DFT results

## MnSiO3 (space group Pbcn)
r²SCAN+U results
calculated min. direct gap: 3.21 eV

## Ca6TeI10 (space group P-1)
r²SCAN+rVV10 results
calculated min. direct gap: 3.43 eV

## Rb2Te (space group P63/mmc)
HSE06 hybrid DFT results
calculated min. direct gap: 2.27 eV

## LuAgF4 (space group P-1)
HSE06 hybrid DFT results
calculated min. direct gap: 4.53 eV
density: 7.76 g/cc